Calculated properties

According to transition-state theory on ωB97M-V//r2SCAN+rVV10, the reaction O-Mn(C5H5)* + H2O → O-Mn(OH)* + CpH (co-reactant's ligand exchange; following O-H* + MnCp2 → O-Mn(C5H5)* + CpH; the grafted Mn is bonded to one O and one OH of the surface) on α-cristobalite SiO2(101) with 4.9 Q3 silanols (single Si-OH) per nm² (surface cell area 1.63 nm²) (remark: r2SCAN+rVV10 missed its lab check on barriers; a lower path may exist; the products lie above the transition state; the reference surface isn't in its lowest form; the reference surface relaxed to a lower form) has a log10 of the reaction rate per free site in s⁻¹ from the gas at 1 Torr and 100 °C of 1.0, a log10 of the reaction rate per free site in s⁻¹ from the gas at 1 Torr and 200 °C of 1.1, a log10 of the reaction rate per free site in s⁻¹ from the gas at 1 Torr and 300 °C of 1.2, a log10 of the reaction rate per free site in s⁻¹ from the gas at 1 Torr and 400 °C of 1.3, a log10[k(100 °C)/s⁻¹], starting from the adsorbed state of 3.1 and a log10[k(200 °C)/s⁻¹], starting from the adsorbed state of 5.1.
According to transition-state theory on HSE06-D3(BJ)//r2SCAN+rVV10 with a CCSD(T) cluster correction, the etch step (*N)2(*NH)TiF + HF(g) → (*N)2TiF2···*NH2 (HF adding across the Ti-N back bond (to *NH); Ti in place of the reacting Si atom) on β-Si3N4(0001) (NH2: 6.0 nm⁻², NH: 6.0 nm⁻²) (1.50 nm² supercell) (remark: r2SCAN+rVV10 missed its lab check on barriers) has a log10 of the reaction rate per free site in s⁻¹ from the gas phase at 1 Torr and 250 °C of 1.6, a log10 of the reaction rate per free site in s⁻¹ from the gas phase at 1 Torr and 600 °C of 2.1, a log base 10 of the per-second reaction rate constant of the adsorbed species at 25 °C of -0.3, a log base 10 of the per-second reaction rate constant of the adsorbed species at 250 °C of 5.3 and a log base 10 of the per-second reaction rate constant of the adsorbed species at 600 °C of 8.3.
According to transition-state theory on HSE06-D3(BJ)//r2SCAN+rVV10, the reaction GaCH3(g) + H* → GaH(CH3)* (insertion in a surface bond) at a surface N atom on H-terminated AlN(000-1) (75% H coverage of the top-layer atoms, lateral cell area 1.00 nm²) (remark: not checked against measurements) has a log10 of the reaction rate per free site in s⁻¹ from the gas at 1 Torr and 1100 °C of 3.2, a log10 of the reaction rate per free site in s⁻¹ from the gas at 1 Torr and 1350 °C of 3.2, a log10 of the reaction rate per free site in s⁻¹ from the gas at 1 Torr and 1600 °C of 3.2, a log10[k(1100 °C)/s⁻¹], starting from the adsorbed state of 9.2, a log10[k(1350 °C)/s⁻¹], starting from the adsorbed state of 9.8 and a log10[k(1600 °C)/s⁻¹], starting from the adsorbed state of 10.3.
At the transition-state theory on RPBE//r2SCAN+rVV10 level, the etch step Cl2(g) → Cl (on a further Ge) + Cl (on a further Si), with the surface's Si-Ge parted (the first reaction of Cl2 near the Ge-Si back bond of (*Ge)(*Si)(*SiH)GeH) on Si0.5Ge0.5(100)-(2×1), with one H on each dimer atom (at a site with one Ge that starts bonded to H at 1.54, Si at 2.40, Si at 2.46 and Ge at 2.44 Å, 1.22 nm² cell) (remark: r2SCAN+rVV10 missed its lab check on barriers; another bond may react more easily; one random arrangement of the alloy) shows a log10 of the reaction rate per free site in s⁻¹ from the gas phase at 1 Torr and 25 °C of -6.7, a log10 of the reaction rate per free site in s⁻¹ from the gas phase at 1 Torr and 250 °C of -2.8 and a log10 of the reaction rate per free site in s⁻¹ from the gas phase at 1 Torr and 600 °C of -0.6.
According to transition-state theory on r2SCAN+rVV10, the etch step *Zn + *SH + HCl(g) → *Zn-Cl + H2S(g) (HCl turning SH into H2S) on zinc-blende ZnS(110) with H2S at 1:1 to the top-layer Zn, one third of it dissociated into SH and H (surface unit cell of 1.22 nm²) (remark: not checked against measurements; the reference surface relaxed to a lower form) has a log10 of the reaction rate per free site (s⁻¹) from the gas at 1 Torr and 25 °C of 0.7, a log10 of the reaction rate per free site (s⁻¹) from the gas at 1 Torr and 250 °C of 1.3, a log10 of the reaction rate per free site (s⁻¹) from the gas at 1 Torr and 600 °C of 1.7, a log10 of the kinetic constant in s⁻¹ for the adsorbed molecule passing over the barrier at 25 °C of 4.4, a log10 of the kinetic constant in s⁻¹ for the adsorbed molecule passing over the barrier at 250 °C of 7.6 and a log10 of the kinetic constant in s⁻¹ for the adsorbed molecule passing over the barrier at 600 °C of 9.2.
According to transition-state theory on RPBE//r2SCAN+rVV10, the reaction SiH3Cl(g) → SiH2Cl* + H* (dissociative adsorption) at the two atoms of one dimer (bare Ge and bare Ge) on Cl-terminated Ge(001)-(2×1) except at the reaction site (surface cell area 2.56 nm²) (remark: r2SCAN+rVV10 missed its lab check on barriers) has a log10 of the reaction rate per free site in s⁻¹ from the gas at 1 Torr and 300 °C of -4.7, a log10 of the reaction rate per free site in s⁻¹ from the gas at 1 Torr and 400 °C of -3.8 and a log10 of the reaction rate per free site in s⁻¹ from the gas at 1 Torr and 500 °C of -3.0.
At the transition-state theory on HSE06-D3(BJ)//r2SCAN+rVV10 level, the etch step (*Si)2(*SiCl)SiCl + HCl(g) → (*Si)2SiCl2 + *SiHCl (HCl breaking the Si-Si dimer bond; doped with As; As in place of a subsurface Si, two bonds from the site) on Cl-terminated Si(100)-(2×1) (one Cl per dimer atom) (1.18 nm² supercell) (remark: r2SCAN+rVV10 missed its lab check on barriers; a lower path may exist; a state is metallic, and so sensitive to the k-mesh; for very heavy doping, and the dopant's effect is uncertain by about 0.1 eV; its electronic state is in doubt) shows a log10 of the reaction rate per free site in s⁻¹ from the gas phase at 1 Torr and 25 °C of -26.7, a log10 of the reaction rate per free site in s⁻¹ from the gas phase at 1 Torr and 250 °C of -14.0, a log10 of the reaction rate per free site in s⁻¹ from the gas phase at 1 Torr and 600 °C of -7.2, a log base 10 of the per-second reaction rate constant of the adsorbed species at 25 °C of -21.0 and a log base 10 of the per-second reaction rate constant of the adsorbed species at 250 °C of -7.4.
According to transition-state theory on RPBE//r2SCAN+rVV10, the reaction Si-H* + ZnEt2 → Si-ZnEt* + C2H6 (ligand exchange on a hydrogen-ended surface) on 4H-SiC(0001), with one H on each top Si atom (0.98 nm² cell) (remark: not checked against measurements; on the hexagonally stacked one of this polytype's two terraces) has a log10 of the reaction rate per free site (s⁻¹) from the gas phase at 1 Torr and 100 °C of -29.0, a log10 of the reaction rate per free site (s⁻¹) from the gas phase at 1 Torr and 200 °C of -22.5, a log10 of the reaction rate per free site (s⁻¹) from the gas phase at 1 Torr and 300 °C of -18.3 and a log10 of the reaction rate per free site (s⁻¹) from the gas phase at 1 Torr and 400 °C of -15.3.
According to transition-state theory on RPBE//r2SCAN+rVV10, the etch step Cl2(g) → Cl (on 1 Ge) + Cl (on 1 O) (Cl2 breaking its Cl-Cl bond) on bare GeO2 rutile (110) (1.07 nm² supercell) (remark: not checked against measurements; sensitive to the slab's thickness) has a log10 of the reaction rate per free site in s⁻¹ from the gas phase at 1 Torr and 25 °C of -20.8, a log10 of the reaction rate per free site in s⁻¹ from the gas phase at 1 Torr and 250 °C of -11.2 and a log10 of the reaction rate per free site in s⁻¹ from the gas phase at 1 Torr and 600 °C of -6.0.